Calculated properties

Q: What does PBE give for Rb2HfI5Cl (I4mm, no. 107) (remark: doubtful)?
A: The electron effective mass is 1.18 m_e.